We ran r2SCAN+rVV10 on cubic PbS(111)/orthorhombic Ba₂ZnBi₂(011) and found that its work of interfacial separation is 0.581 J/m2, its shortest distance across the interface is 2.64 Å and its interfacial dipole energy is 0.155 eV.